First-principles data

Crystal & Space group & System & Theory & Remark & Result \\
\hline
La$_4$PdSn$_3$ & Pmm2, No. 25 & - & HSE03 & - & density of states within about 0.4 eV of the Fermi level 0.727 states/eV per atom \\
Ti4NbNi3Ge4 & Pm & Pd substituting for Ni (3-fold site), 1 in 6 & r2SCAN+rVV10 & - & density of states within about 0.4 eV of the Fermi level 0.654 states/eV per atom \\
ζ′-Au$_5$Sn & - & - & optB86b-vdW & - & density of states within about 0.4 eV of the Fermi level 0.284 states/eV per atom \\
Co$_3$Al$_4$ & R3m, No. 160 & - & GGA-PBEsol & - & density of states within about 0.4 eV of the Fermi level 0.784 states/eV per atom; spin polarisation near the Fermi level -33.54 %; largest spin moment on one atom 1.370 μB \\
Ti6C2O & P42/mnm & - & GGA-PBEsol & - & density of states within about 0.4 eV of the Fermi level 0.573 states/eV per atom; shear modulus (Hill average) 120.1 GPa; Young's modulus (Hill average) 299.9 GPa; elastic constant C11 315.5 GPa; elastic constant C12 164.5 GPa; elastic constant C13 105.1 GPa \\
Ti2AlN & R3m & V substituting for Ti (site 2 of 2), 1 in 14 & optPBE-vdW & - & density of states within about 0.4 eV of the Fermi level 0.460 states/eV per atom \\
Hf$_4$MoGe$_3$ & C2/c, No. 15 & - & HSE & - & density of states within about 0.4 eV of the Fermi level 0.357 states/eV per atom \\
CaCo$_2$SiGe & I4mm, No. 107 & neutral vacancy on the calcium sublattice (V$_\text{Ca}$), 25-atom simulation cell & r2SCAN+SOC & - & density of states within about 0.4 eV of the Fermi level 0.479 states/eV per atom \\
Sc$_3$Zr$_5$N$_8$ & R$\bar{3}$m, No. 166 & neutral vacancy on the zirconium sublattice (V$_\text{Zr}$) (site 2 of 3), 32-atom simulation cell & HSE & - & density of states within about 0.4 eV of the Fermi level 0.181 states/eV per atom \\
HfZrTi2As2 & I4mm & neutral Hf vacancy, 30-atom cell & HSE12s & - & density of states within about 0.4 eV of the Fermi level 0.526 states/eV per atom \\
WTiMo2S8 & Pmm2 & neutral Mo interstitial, 24-atom cell & rVV10 & doubtful: the cells may differ in a second way, such as a distortion that only some of them made, so their differences needn't come from the stated change & density of states within about 0.4 eV of the Fermi level 0.362 states/eV per atom \\
C15 TiCo$_2$ & Fd$\bar{3}$m, No. 227 & silver-on-cobalt substitution (Ag$_\text{Co}$), site fraction 1/16 & LDA & - & density of states within about 0.4 eV of the Fermi level 1.442 states/eV per atom \\
Hf$_2$Zr$_2$Co$_2$In$_5$ & P2/m, No. 10 & neutral antisite zirconium on the cobalt sublattice (Zr$_\text{Co}$), 33-atom simulation cell & r²SCAN & - & density of states within about 0.4 eV of the Fermi level 0.567 states/eV per atom \\
Nb2GaC MAX phase & P63/mmc & Pt substituting for Ga, 1 in 8 & r²SCAN & - & density of states within about 0.4 eV of the Fermi level 0.387 states/eV per atom \\
MgSc3Ru2 & P4/mmm & - & LDA & - & density of states within about 0.4 eV of the Fermi level 0.591 states/eV per atom \\
ScV$_2$B$_6$ & P6/mmm, No. 191 & niobium-on-vanadium substitution (Nb$_\text{V}$), site fraction 1/12 & r2SCAN+rVV10 & - & density of states within about 0.4 eV of the Fermi level 0.304 states/eV per atom \\